Simulation summary

| Compound | Case | Functional | Remark | Oxygen-17 hyperfine interaction tensor eigenvalue closest to zero [MHz] | ¹⁷O HFC principal value Aii (second largest in magnitude) [MHz] | ¹⁷O principal hyperfine coupling constant (largest in magnitude) [MHz] | Core-polarization contribution to the ¹⁷O isotropic hyperfine coupling constant [MHz] |
|---|---|---|---|---|---|---|---|
| baddeleyite-type HfO2 | lanthanum replacing hafnium paired with niobium replacing hafnium (LaHf–NbHf), charge +2, spin 1, about C1 symmetry, nucleus: O with 3 Hf at 2.13 to 2.16 Å, 1 O at 2.36 Å and 1 La at 2.37 Å, 2.36 Å from the atom with the most spin | HSE06 | - | 1.59 | 1.77 | -14.4 | 4.40 |
| MgO | cobalt replacing magnesium (CoMg), charge +2, spin 1/2, about D3d symmetry, nucleus: O with 1 Co at 1.92 Å and 5 Mg at 2.13 to 2.36 Å, 1.92 Å from the atom with the most spin, mean of 6 alike | HSE06 | - | -5.69 | 15.7 | -17.1 | -4.29 |
| theta-Al2O3 | interstitial hydrogen atom paired with an interstitial hydrogen atom (H_i–H_i), charge +1, spin 1/2, about C1 symmetry, nucleus: O with 3 Al at 1.77 to 1.87 Å, 2.19 Å from the atom with the most spin | HSE06 | this charge is never the stable one | -32.6 | -32.7 | -56.3 | 5.64 |
| ZnO | manganese replacing zinc (MnZn), charge 0, spin 5/2, about C3v symmetry, nucleus: O with 4 Zn at 1.97 to 1.99 Å, 3.21 Å from the atom with the most spin | HSE06 | - | -0.20 | -0.20 | -1.37 | 0.05 |